Calculated properties

* Gd₂Ge₂Pt (space group #12), u: 4.0, double counting: fixed, bands: pbesol, kelvin: 600: PBEsol+DMFT at 600 K with U = 4 eV and a fixed double counting magnetic ions' share of the states at the poorer edge of the gap by DMFT, taken as 0 if there is no gap or a wide band sets it 0.00 %
* Al₂Ni₆Y₃ (space group #229): PBEsol+DMFT at 600 K with a fixed double counting magnetic ions' share of the states at the poorer edge of the gap by DMFT, taken as 0 if there is no gap or a wide band sets it 0.00 %
* CaVTeO6 (space group P-31c), u: 8.8, double counting: following, bands: r2scan, kelvin: 600: r2SCAN+DMFT at 600 K with U = 8.8 eV magnetic ions' share of the states at the poorer edge of the gap by DMFT, taken as 0 if there is no gap or a wide band sets it 79 %
* kappa-phase Mo₄NiZr₉: PBEsol+DMFT at 600 K with a fixed double counting magnetic ions' share of the states at the poorer edge of the gap by DMFT, taken as 0 if there is no gap or a wide band sets it 0.00 %
* orthorhombic CoMnSi (space group #62): r2SCAN+DMFT at 600 K with a fixed double counting magnetic ions' share of the states at the poorer edge of the gap by DMFT, taken as 0 if there is no gap or a wide band sets it 0.00 %, mean lasting moment of the Mn atoms by DMFT 2.54 μB
* FeGaGe (space group Fddd): r2SCAN+DMFT at 600 K with a fixed double counting magnetic ions' share of the states at the poorer edge of the gap by DMFT, taken as 0 if there is no gap or a wide band sets it 0.00 %, mean lasting moment of the Fe atoms by DMFT 0.90 μB
* spinel mercury chromium sulfide: PBEsol+DMFT at 600 K with a fixed double counting magnetic ions' share of the states at the poorer edge of the gap by DMFT, taken as 0 if there is no gap or a wide band sets it 26 %
* GaGe₅Mn₆Sc (space group #187): PBEsol+DMFT at 600 K with a fixed double counting magnetic ions' share of the states at the poorer edge of the gap by DMFT, taken as 0 if there is no gap or a wide band sets it 0.00 %
* cubic lanthanum titanium trioxide (space group #221), double counting: following, bands: pbesol, kelvin: 600: PBEsol+DMFT at 600 K magnetic ions' share of the states at the poorer edge of the gap by DMFT, taken as 0 if there is no gap or a wide band sets it 0.00 %
* ZrMn6Ge6 (space group P6/mmm), j: 0.91, double counting: fixed, bands: r2scan, kelvin: 600: r2SCAN+DMFT at 600 K with J = 0.91 eV and a fixed double counting magnetic ions' share of the states at the poorer edge of the gap by DMFT, taken as 0 if there is no gap or a wide band sets it 0.00 %
* γ′-trinickel aluminide (space group #221): r2SCAN+DMFT at 600 K with a fixed double counting magnetic ions' share of the states at the poorer edge of the gap by DMFT, taken as 0 if there is no gap or a wide band sets it 0.00 %
* FeIn₂Mn (space group #123): PBEsol+DMFT at 600 K with a fixed double counting magnetic ions' share of the states at the poorer edge of the gap by DMFT, taken as 0 if there is no gap or a wide band sets it 0.00 %, mean lasting moment of the Mn atoms by DMFT 3.41 μB
* Fe₃Ni₃Pt₂ (space group #47): r2SCAN+DMFT at 600 K with a fixed double counting magnetic ions' share of the states at the poorer edge of the gap by DMFT, taken as 0 if there is no gap or a wide band sets it 0.00 %
* Al₂B₂Mn₃ (space group #65): PBEsol+DMFT at 600 K with a fixed double counting magnetic ions' share of the states at the poorer edge of the gap by DMFT, taken as 0 if there is no gap or a wide band sets it 0.00 %
* CuMnZr₄ (space group #97), double counting: fixed, bands: r2scan, kelvin: 600: r2SCAN+DMFT at 600 K with a fixed double counting magnetic ions' share of the states at the poorer edge of the gap by DMFT, taken as 0 if there is no gap or a wide band sets it 0.00 %, mean lasting moment of the Mn atoms by DMFT 1.33 μB
* CPdTi₂ (space group #194): PBEsol+DMFT at 600 K with a fixed double counting magnetic ions' share of the states at the poorer edge of the gap by DMFT, taken as 0 if there is no gap or a wide band sets it 0.00 %